Simulation summary

compound	symmetry	system	method	defect formation energy [eV]
Sn₂GeSe₆	C2/m	neutral missing Se atom (v_Se) (next to 2 Ge and 1 Sn), 27-atom supercell, referenced to the pure elements	PET-MAD-S 1.6+D3(BJ) (machine-learned potential)	0.81